First-principles data

## chalcopyrite cadmium tin phosphide (I-42d), -1.5% biaxial strain in the (001) plane
r²SCAN results
strain-induced change in total energy: 3.261 meV atom⁻¹
average in-plane normal stress (+ tensile, − compressive): -1.323 GPa